Calculated properties

formula  symmetry  theory  remark  calculated band gap [eV]  experimental value
rhombohedral Tl2PbW2O8  R-3m, rhombohedral  HSE06 hybrid DFT  -  4.47  -
orthorhombic SrGeSe2  Pmc21, orthorhombic  r2SCANh  -  1.30  -
melilite-type Gd2Be2GeO7  -  r2SCAN meta-GGA  -  4.77  -
monoclinic La4Ti5Si4O22  C2/m, monoclinic  HSE06 hybrid DFT  -  0.60  -
triclinic La8RuV7O32  P1, triclinic  HSE06 hybrid DFT  -  2.13  -
trigonal BaZn2V2O8  P-3, trigonal  r2SCAN+U  -  4.06  -
tetragonal MnPt5Sn  P4/mmm, tetragonal  r2SCAN meta-GGA  -  0.00  -
orthorhombic KCuTiTe3  Cmcm, orthorhombic  r2SCAN+rVV10  -  0.00  -
tetragonal thulium phosphate (TmPO4)  I41/amd, tetragonal  HSE06 hybrid DFT  4f levels left out  8.13  -
BiIn31Te32S16  Cm  HSEsol  -  1.56  -
Y4ZrN5  Immm  r2SCAN meta-GGA  -  0.00  -
LiNiNbO4  P4322  HSE06 hybrid DFT  -  4.74  -
orthorhombic NaInTe2  Ibam, orthorhombic  r2SCAN meta-GGA  -  1.15  -
trigonal Ba7PbRu16O48  P-31m, trigonal  r2SCAN meta-GGA  -  1.03  -
monoclinic Cu2HfSe3  Cc, monoclinic  an optimally tuned hybrid with spin-orbit coupling  -  1.70  -
As4Se4  P21/c  an optimally tuned hybrid with spin-orbit coupling  -  2.13  As4Se4 (amorphous): optical gap = 1.55 eV (298 K, photon energy where absorption coefficient is about 8 cm-1, optical transmission)
MnCo5  P-3m1  r2SCAN meta-GGA  -  0.00  -
tetragonal Zn3BeSe4  I-42m, tetragonal  r2SCAN meta-GGA  -  2.47  -
rhombohedral barium orthovanadate (Ba3V2O8)  R-3m, rhombohedral  DD-RSH-CAM with spin-orbit coupling  -  7.21  optical gap = 4.0 eV (rhombohedral, fundamental absorption boundary, optical absorption)
orthorhombic Pb3TiO6  Cmc21, orthorhombic  HSE06 hybrid DFT  -  1.96  -
orthorhombic Ti4CuN2  Cmcm, orthorhombic  HSE06 hybrid DFT  -  0.00  -
KSbSe2  P-1  HSE06 hybrid DFT  -  2.07  -
Hg4BeSe5  I-4  r2SCANh  -  0.60  -
Zn3TeS2  I-4m2  HSE06 hybrid DFT  -  2.23  -